We ran PBEsol + transition-state theory with r2SCAN vibrations on HfAl3 (space group I4/mmm, no. 139) (0.2 at% Al above stoichiometry, D0_22 (tI8) polymorph) (remark: the same calculation in r2SCAN missed its lab check on diffusion in compounds; a lower path may exist) and found that its diffusion activation energy Q of Al in the c direction at 300 °C (net atomic transport, not tracer) is 1.98 eV, its log10 D_Al (cm²/s) at 100 °C, ∥ c, net transport, not tracer is -29.1, its log10 D_Al (cm²/s) at 300 °C, ∥ c, net transport, not tracer is -19.7 and its log10 D_Al (cm²/s) at 400 °C, ∥ c, net transport, not tracer is -17.1.